Calculated properties

We ran HSE on MgYZn$_2$Ga (I$\bar{4}$m2) and found that its volume is 19.6 Å3/atom.